Calculated properties

| Compound | Symmetry | Functional | Result |
|---|---|---|---|
| CaLaIr4Si4 | No. 123 | r2SCAN | states at Fermi level with spin-orbit coupling 0.32 per eV per atom; cohesive energy with spin-orbit coupling 6.06 eV/atom |
| ordered IrGa0.25Al0.75 | No. 123 | r2SCAN | interband ε2 (0.5 eV) 19; interband ε2 (0.75 eV) 29; interband ε2 (1 eV) 28; interband ε2 (1.25 eV) 23; interband ε2 (1.5 eV) 20; interband ε2 (2 eV) 15 |
| alpha-tellurium(IV) oxide | No. 92 | r2SCAN | electron density of states mass 2.7 m_e; effective density of conduction states at 300 K 1.1e+20 per cm³; distance to the next conduction band 0.71 eV; hole mass 2.4 m_e; hole density of states mass 6.8 m_e; effective density of valence states at 300 K 4.4e+20 per cm³ |
| Ag2PbNpBr8 | No. 2 | r2SCAN+U | net moment 0.25 μB/atom |
| Ti4Pd3Cu2 | C2/m | r2SCAN | electrons per atom (filled shells, Ti 3d) 2.9; band centre from the Fermi level (filled shells, Ti 3d) -1.74 eV; electrons per atom (filled shells, Pd 4d) 9.2; band centre from the Fermi level (filled shells, Pd 4d) -3.76 eV; electrons per atom (filled shells, Cu 3d) 9.7; band centre from the Fermi level (filled shells, Cu 3d) -3.20 eV |
| AgCrGeSe3 | Cmcm | r2SCAN | energy of formation -0.41 eV/atom |
| K2AgPuCl8 | P-1 | r2SCAN+U | energy of formation -1.71 eV/atom |
| Sc5CBi2Sb | No. 123 | r2SCAN | mean Bader charge (Sc) 1.52 e; mean Bader charge (C) -2.30 e; mean Bader charge (Bi) -1.77 e; mean Bader charge (Sb) -1.77 e |
| V3Rh3Pd2 | Immm | r2SCAN | energy of formation -0.34 eV/atom |
| Ca2AuZn6 | No. 164 | r2SCAN | mean Bader basin volume (Ca) 14.0 Å³; mean Bader basin volume (Au) 28.1 Å³; mean Bader basin volume (Zn) 18.2 Å³ |
| Sc2Ir3ZnSi4 | P-4m2 | r2SCAN | volume 15.8 Å³/atom |
| CuMg(SeO3)2 | No. 12 | r2SCAN | mean electron mass 7.60 m_e |